Calculated properties

At the r²SCAN ΔSCF on r²SCAN+rVV10 geometries level, an O atom (bonded to C; one of 6 alike) of gaseous hexacarbonylmolybdenum (Mo(CO)6) (isolated gas-phase molecule) (remark: its lab check passed, but lacked some of these elements) shows an O 1s BE (vs. E$_{vac}$, one-point calibration to experiment) of 539.79 eV, a ΔBE(O 1s) vs. gas-phase H$_2$O (reference O bonded to 2 H) of -0.11 eV, an O 1s BE shift, initial-state part (reference: O bonded to 2 H in gas-phase H$_2$O) of 2.56 eV and a core-hole screening part of the O 1s CLS relative to O coordinated to 2 H in an isolated H$_2$O molecule of -2.67 eV.
At the RPBE + dilute-defect thermodynamics level, the V$_{\mathrm{Mo}}$ defect in Al$_8$Mo$_3$ (space group C2/m) (4-fold Wyckoff position with m symmetry, in the setting with β = 101°) (remark: the same calculation in r2SCAN missed its lab check on diffusion in compounds) shows an Arrhenius formation energy at 300 °C at exact stoichiometry of 1.94 eV, an apparent defect formation energy at 300 °C, 0.2 at.% excess Al of 0.57 eV and an apparent defect formation energy at 300 °C, 0.2 at.% excess Mo of 3.10 eV.
At the PBEsol (partly with r²SCAN force constants) + T-matrix and Boltzmann transport level, the Au$_{\mathrm{Si}}$ defect in 3C-silicon carbide (space group F$\bar{4}$3m) (charge q = 0, 2S = 3) (remark: the same calculation in r2SCAN missed its lab check; leaves out scattering by the defect's spin or reorientation; from a small supercell, whose images affect the defect strongly) shows a lattice contribution to the thermal conductivity at 300 K with 1 × 10¹⁷ defects per cm³ of 479 W/m·K, a lattice thermal conductivity (LTC) with 1 × 10^18 defects/cm^3 at T = 300 K of 458 W/m·K, a phonon thermal conductivity at 300 K and a defect density of 1 × 10¹⁹ cm⁻³ of 363 W/m·K and a lattice thermal conductivity at 300 K for a defect concentration of 1 × 10²⁰ cm⁻³ of 161 W/m·K.
According to harmonic transition-state theory on rev-vdW-DF2, c-[C(CH$_2$CH$_3$)(O)CHCCHCH]* + O* → c-[C(CH$_2$CH$_3$)(O)CCCHCH]* + OH* on Rh(211) (remark: this method missed its lab check on barriers) has a log10 of the forward rate constant in s⁻¹ at 200 °C, per site at unit coverages of 4.2, a log10 of the forward rate constant in s⁻¹ at 300 °C, per site at unit coverages of 5.8, a log10 of the forward rate constant in s⁻¹ at 400 °C, per site at unit coverages of 6.9 and a log10 of the reverse rate coefficient in s⁻¹ per surface site at 300 °C, for unit coverages of the reacting species of 2.5.